Computed values

P substituting for Al at the Σ3 (111)[1-10] symmetric tilt grain boundary in CsCl-type IrAl, substituting on the most compressed Al site, one solute atom per 0.62 nm² | r²SCAN (remark: not checked against measurements) | segregation energy from substitutional solution in the IrAl bulk (negative when the solute is bound) -2.35 eV